First-principles data

With transition-state theory on r²SCAN+rVV10, we obtain for the reaction O-H* + RuCp2 → O-Ru(C5H5)* + CpH (RuCp2 = bis(cyclopentadienyl)ruthenium) at a full inhibitor layer of bis(dimethylamino)dimethylsilane (bound by SiMe2(NMe2)2 + H* → SiC4H12N* + C2H7N; 2.1 per nm²) on amorphous SiO₂ surface with an OH density of 4.1 nm⁻² (1.45 nm² cell, gas at 10 Pa) (remark: not checked against measurements; an unconfirmed saddle; one patch of a glass that a learned potential made; the slab has a lower form; with estimated vibrations) an Arrhenius activation energy for reaction from the adsorbed state (250 °C) of 2.38 eV, a log10 of the forward prefactor in s⁻¹ at 250 °C, with the adsorbed state as the initial state of 11.6, a base-10 logarithm of the unimolecular rate constant from the adsorbed state in s⁻¹ at 250 °C of -11.4, a lg(k_rev/s⁻¹), T = 250 °C of 6.6 and a lg of the reactive collision probability at the surface at 250 °C of -21.9.